## K6Cd3O in C2/m, #12
MACE-MPA-0 (machine-learned potential) results
remark: without LO-TO splitting
highest Γ-point phonon frequency: 240 1/cm

## Ni3In2Te2 in R-3m
DFT-PBEsol results
remark: without LO-TO splitting
highest Γ-point phonon frequency: 300 1/cm

## Ba2SrH3O3Br3 in R3, #146, +2% uniaxial strain along [11-20]
BEEF-vdW results
cell volume per atom: 22.8 Å3/atom

## Ag3PSe4 in P-43m, #215
hybrid DFT (HSE06) results
remark: without LO-TO splitting
highest Γ-point phonon frequency: 392 1/cm

## LuScTi4Co6 in I4/mmm, #139, at 7.5 GPa
DFT (r2SCAN) results
density of states within about 0.4 eV of the Fermi energy: 0.445 states/eV per atom
spin polarization ratio near the Fermi energy: 62.82 %
maximum local spin moment: 1.236 μ_B

## ordered Hf0.5Zr0.25Ti0.25O2 in Cmm2, #35, +1.2% biaxial strain in the (001) plane
DFT (r2SCAN) results
static dielectric constant: 77.9

## Sr2Zn2OSe2F2 in I4/mmm, #139
r²SCAN+D4 results
lowest zone-center optical phonon frequency (negative if imaginary): -30.63 1/cm
mean electronic dielectric constant ε∞: 4.717
directionally averaged long-wavelength refractive index: 2.172
birefringence n∥ − n⊥ relative to the optic axis: -0.217

## Cs2Rb2I3Br in Cm
hybrid DFT (HSE06) results
calculated VBM–CBM gap: 4.57 eV

## PbSn4SeTe4 in I4mm, #107
DFT (r2SCAN) results
formation enthalpy: -0.32 eV/atom

## VPdSi in P63/mmc, #194
LDA+SOC results
density of states within about 0.2 eV of the Fermi energy: 1.074 states/eV per atom
maximum local spin moment: 0.128 μ_B
largest single-atom μ_orb (magnitude): 0.004 μ_B

## HfSe in F-43m
DFT-PBEsol results
formation enthalpy: -0.34 eV/atom

## CuAsSe in P-3m1
DFT (LDA) results
lowest zone-center optical phonon frequency (negative if imaginary): 48.88 1/cm

## YSn3As4 in Pm-3m, #221
hybrid DFT (HSE06) results
remark: doubtful
density of states within about 0.4 eV of the Fermi energy: 0.272 states/eV per atom

## SrSnWO6 in P312, #149
PET-OMat-S (machine-learned potential) results
bulk modulus: 87 GPa

## Ca3Al2Te6 in R3
DFT (r2SCAN) results
cell volume per atom: 38.4 Å3/atom

## Rb2VI3F in Immm, #71, on the lattice of K2VI3F
HSEsol results
maximum local spin moment: 2.386 μ_B